Formula & Space group & Functional & Remark & Result \\
\hline
CaZrSb2 & P-3m1 & r²SCAN & - & mean energy of a set of vacancies 2.31 eV \\
cubic CsSrBr3 & Pm-3m & HSE06 & - & calculated band gap 5.4 eV \\
MgZr3CN3 & Pm-3m & r²SCAN & - & bulk modulus 235 GPa \\
triclinic Pb$_3$P$_4$O$_{13}$ & P1, No. 1 & r²SCAN & - & net moment 0.0 μB per atom \\
tetragonal LiZnGaAs$_2$ & P-4m2, No. 115 & r2SCAN+rVV10 & - & binding energy of a hydrogen-like donor 3.5 meV; orbital radius of a hydrogen-like donor 129.0 Å; static permittivity that screens a point charge 16.0 \\
tetragonal LuCo$_4$B$_4$ & P4$_2$/n, No. 86 & r²SCAN & the magnetic order is undecided & net moment 0.0 μB per atom \\
tetragonal SrAu$_2$Zn$_9$ & I4$_1$/amd, No. 141 & r²SCAN & - & shear modulus 41 GPa; Young's modulus 106 GPa \\
rhombohedral Bi$_2$S$_3$ & R-3m, No. 166 & HSE06+D3 & - & net moment 0.0 μB per atom \\
tetragonal Zr$_4$Co$_7$Sn$_4$ & I-42m, No. 121 & r²SCAN & the magnetic order is undecided & net moment 0.4 μB per atom \\
orthorhombic CsLiO & Cmce, No. 64 & HSE06 & - & calculated least direct gap 2.43 eV; calculated band gap with spin-orbit coupling 2.41 eV; density 3.66 g/cm³; energy above competing phases 23 meV/atom \\
Au2In2SeF6 & Fd-3m & r²SCAN & - & volume 17 Å³ per atom \\
monoclinic Ga$_3$AsS$_3$ & Cc, No. 9 & r2SCAN+rVV10 & - & bulk modulus 45 GPa \\